DFT results

r²SCAN gives tetragonal β-bismuth trioxide an electronic permittivity of 5.72, a lowest optical vibration at Γ of 30 cm⁻¹ and a highest vibration at Γ, with the longitudinal shift of 646 cm⁻¹.

r²SCAN gives HfLi4Te2I4 in P2/m an electronic permittivity of 5.99, a lowest optical vibration of 28 cm⁻¹, a highest vibration at Γ, with the longitudinal shift of 304 cm⁻¹, a largest principal refractive index of 2.87 and a largest principal Born charge of Hf of 9.49 e.

r²SCAN gives La2C3N6 in R-3c an electronic permittivity of 3.46, a lowest optical vibration at Γ of 55 cm⁻¹, a highest vibration at Γ, with the longitudinal shift of 2214 cm⁻¹, a lowest polar vibration of 151 cm⁻¹ and a static birefringence of 1.00.

r²SCAN gives Zn2NO3Cl3 in C2 an electronic permittivity of 2.69.

r²SCAN gives In2LiSe3I in Cm an electronic permittivity of 5.48.

r²SCAN predicts that orthorhombic prussic acid has an electronic permittivity of 2.05, a lowest optical vibration at Γ of 197 cm⁻¹, a highest vibration at Γ, with the longitudinal shift of 3256 cm⁻¹ and a mean frequency of the polar vibrations of 207 cm⁻¹.

r²SCAN predicts that TiCs2S3 in Cmcm has an electronic permittivity of 4.77.

r²SCAN gives W2La3Li3O12 in P1 an electronic permittivity of 4.36, a lowest optical vibration at Γ of 64 cm⁻¹, a highest vibration at Γ, with the longitudinal shift of 813 cm⁻¹ and a mean frequency of the polar vibrations of 163 cm⁻¹.

r²SCAN gives YCuAsI in P-3m1 an electronic permittivity of 8.44, a lowest optical vibration at Γ of 3 cm⁻¹, a highest vibration at Γ, with the longitudinal shift of 231 cm⁻¹ and a mean frequency of the polar vibrations of 124 cm⁻¹.

r²SCAN gives TiCa2GeO6 in P2_1/m an electronic permittivity of 4.76, a lowest optical vibration at Γ of 137 cm⁻¹, a highest vibration at Γ, with the longitudinal shift of 825 cm⁻¹, a lowest polar vibration of 151 cm⁻¹ and a static birefringence of 1.81.

r²SCAN predicts that Na3SrW4O7N5 in P1 has an electronic permittivity of 7.50, a lowest optical vibration at Γ of 65 cm⁻¹, a highest vibration at Γ, with the longitudinal shift of 1103 cm⁻¹, a total width of the hyperbolic ranges of 688 cm⁻¹ and a lowest polar vibration of 65 cm⁻¹.

r²SCAN gives RbB2F7 in P1 an electronic permittivity of 1.76.

r²SCAN predicts that AgLaO2 in R-3m has an electronic permittivity of 4.48, a lowest optical vibration at Γ of 84 cm⁻¹ and a highest vibration at Γ, with the longitudinal shift of 614 cm⁻¹.

r²SCAN predicts that Bi2WO6 in Pca21 has an electronic permittivity of 5.69, a lowest optical vibration at Γ of 36 cm⁻¹, a highest vibration at Γ, with the longitudinal shift of 985 cm⁻¹ and a mean frequency of the polar vibrations of 80 cm⁻¹.

r²SCAN gives FePTe in P21/c an electronic permittivity of 20.40, a lowest optical vibration of 114 cm⁻¹, a highest vibration at Γ, with the longitudinal shift of 464 cm⁻¹, a mean Born charge of Fe of -5.58 e and a largest principal refractive index of 4.62.

r²SCAN gives ScZnKTe3 in Cmmm an electronic permittivity of 6.97, a lowest optical vibration of -24 cm⁻¹, a highest vibration at Γ, with the longitudinal shift of 247 cm⁻¹, a largest principal refractive index of 2.84 and a largest principal Born charge of Sc of 5.01 e.